DFT (PBEsol) gives a (100) film of FeCo4Ge (about 15 Å thick (on the ordered crystal's own axes), with Ir for the outermost Co) a ⟨d_NN⟩ of 2.461 angstrom, a thickness t measured between outermost atomic centres of 13.85 angstrom and a nearest-neighbor distance between a substituted site and the rest of the film of 2.508 angstrom.
DFT (r2SCAN) predicts that the (10-10) hexagonal HfV2B6 surface (P6/mmm) (18.2 Å film) has a ⟨d_NN⟩ of 1.927 angstrom, a film thickness (nucleus to nucleus) of 16.79 angstrom and a shortest interatomic distance of 1.695 angstrom.
DFT (r2SCAN) gives the (100) surface of SrPd2InSi (P4/nmm) (4.3 Å film) a ⟨d_NN⟩ of 2.556 angstrom, a film thickness (nucleus to nucleus) of 2.354 angstrom and a shortest interatomic distance of 2.361 angstrom.
hybrid DFT (HSE06) predicts that the (11-20) trigonal InGa2AlP4 surface (P3m1) (5.9 Å film) has a ⟨d_NN⟩ of 2.356 angstrom, a film thickness (nucleus to nucleus) of 4.591 angstrom and a shortest interatomic distance of 2.298 angstrom.
hybrid DFT (HSE06) gives the (010) surface of In4AlP2As3 (Cm) (6.3 Å film) a ⟨d_NN⟩ of 2.503 angstrom, a film thickness (nucleus to nucleus) of 4.836 angstrom and a shortest interatomic distance of 2.320 angstrom.
DFT (PBEsol) gives the (100) surface of Au2Cu (Pnma) (8.3 Å film) a ⟨d_NN⟩ of 2.664 angstrom, a film thickness (nucleus to nucleus) of 7.204 angstrom and a shortest interatomic distance of 2.619 angstrom.
DFT (r2SCAN) gives the (001) monoclinic ZrGa2Al3 surface (C2/c) (11.7 Å film) a ⟨d_NN⟩ of 2.648 angstrom, a film thickness (nucleus to nucleus) of 10.21 angstrom and a shortest interatomic distance of 2.542 angstrom.
DFT (r2SCAN) predicts that the (110) surface of Nb2CrMn (Fm-3m) (6.5 Å film) has a ⟨d_NN⟩ of 2.629 angstrom, a film thickness (nucleus to nucleus) of 4.635 angstrom and a shortest interatomic distance of 2.603 angstrom.